Task: estimate the harmonic transition-state theory on rev-vdW-DF2 result for loss of one H from SiHOC(CF<sub>3</sub>)(CHC(CF<sub>3</sub>)(O))* to form SiOC(CF<sub>3</sub>)(CHC(CF<sub>3</sub>)(O))* and H* on rhodium (100) (remark: this method missed its lab check on barriers; further bonds break past the saddle).
Answer: 200 °C forward rate constant, log10(k/s⁻¹) 7.9, 300 °C forward rate constant, log10(k/s⁻¹) 8.9, 400 °C forward rate constant, log10(k/s⁻¹) 9.5 and log₁₀(k_−1/s⁻¹), reverse step, per site with θ = 1 for each reacting adsorbate, T = 300 °C 6.0